Calculated properties

Within rev-vdW-DF2, stepped Ru(10-15) with one Ru atom at a depth of 0.8 Å replaced by Al is found to have a h_Al above the clean-surface top atomic plane of -0.58 Å, an off-center displacement of Al of 0.23 Å, a distance between Al and the closest Ru atom of 2.65 Å, an AIM atomic charge q_Al of 1.52 e and a maximal displacement magnitude among host atoms of 0.05 Å.